formula; symmetry; system; method; result
ordered Ba0.5Ca0.5Al2Se2Te2; No. 21; -0.75% uniaxial strain parallel to [010]; HSEsol; computed min. direct gap 3.255 eV
Na2LiAg3C6; No. 155; -; LAK; "lowest photon energy hν with α ≥ 10 μm⁻¹ 3.174 eV; optical reflectivity at a wavelength of 589 nm 12.72 %; index of refraction n for 589 nm light 2.108; imaginary part of the refractive index at 589 nm 0.000; index of refraction n for 193 nm light 1.575; imaginary part of the refractive index at 193 nm 0.864"